Computed values

[MACE-MPA-0+D3(BJ) (machine-learned potential)] In4PN3 (space group No. 186): volume per atom = 17.6 Å³ per atom